{"formula": "orthorhombic BMgO4Y", "sg": "Pnma", "xc": "DFT (r2SCAN)", "hole effective mass along the c axis [mₑ]": 2.0, "hole effective mass along a [mₑ]": 2.2, "hole effective mass along b [mₑ]": 8.0}